DFT results

## Ni₄Ru₂PtIrSi₄ in No. 107
vdW-DF-C09 results
remark: doubtful: it includes the strain energy of another functional's geometry
ΔH_mix relative to PtRuNi₂Si₂ (P4mm) and IrRuNi₂Si₂ (P4mm): -1.782 meV per atom